| formula | space group | case | theory | remark | result |
|---|---|---|---|---|---|
| La4As2TeS | Imma | (110) surface, 9.2 Å film | PBEsol | - | E_vac − EF 2.98 eV |
| ZrMoTe4 | Cm | sheet, 1 layer | rev-vdW-DF2 | doubtful: the average over energy may be far from the value at the Fermi level itself, and can even change the other way | density of states within about 0.2 eV of the Fermi energy 0.752 states/eV per atom |
| trigonal TiMo3Se4Te4 | #156 | neutral Mo vacancy (site 2 of 3), 36 atoms per supercell | LDA | doubtful | total spin magnetic moment of the cell 0.000 μB |
| Mg2Si | Pnma | (001) surface, 4.0 Å film | r²SCAN | - | electron affinity χ 2.94 eV |
| orthorhombic Ni3Cu(100) | #44 | 7.4 Å slab | PBEsol | - | average distance from each atom to its closest neighbor 2.370 Å; slab thickness between the outermost nuclei 6.105 Å; minimum nearest-neighbour distance 2.326 Å |
| monoclinic RuNi4Al5 | #12 | - | MACE-MPA-0 (machine-learned potential) | - | atomic volume 12.4 Å3/atom |
| rhombohedral Rh4BiP3S4 | #146 | - | r²SCAN | doubtful | effective mass of electrons 1.64 m₀ |
| DyAl3 | Pm-3m | (111) surface, 7.3 Å film | PBEsol | - | density of states within about 0.2 eV of the Fermi energy 2.063 states/eV per atom; spin polarisation of the electronic states near the Fermi level -65.27 %; largest local spin magnetic moment μ_spin 4.793 μB |
| Sr4AgAu3Bi4 | P-43m | - | r²SCAN+rVV10 | - | atomic volume 29.8 Å3/atom |
| monoclinic La2Ag2O5(100) | #12 | 12.3 Å slab | PBEsol | - | specific surface energy 0.59 J/m^2 |
| rhombohedral KInSbH(11-20) | #160 | 11.3 Å slab | HSE06 | - | electron affinity χ 2.46 eV |
| monoclinic TlHfS2Cl(100) | #11 | 16.0 Å slab | LDA | - | calculated direct gap Eg,dir 1.541 eV |
| Ni4SnSiO8 | F-43m | - | PBEsol | doubtful | directional harmonic mean hole mass ⟨1/mh*⟩⁻¹ 1.879 m₀ |
| monoclinic Sr3Ag8In3 | #12 | neutral antisite In on the Ag sublattice (6-fold site), 28 atoms per supercell | r²SCAN | - | density of states within about 0.4 eV of the Fermi energy 0.419 states/eV per atom |
| tetragonal La8Sn5Te | #82 | neutral Sn vacancy (site 2 of 2), 28 atoms per supercell, pure elements as reference | PET-OMAD-S (machine-learned potential) | - | formation enthalpy 2.31 eV |
| RbTl3I4 | Cmmm | - | LDA | - | calculated widest gap in the density of states around EF 2.054 eV; calculated HOMO-LUMO gap 2.054 eV |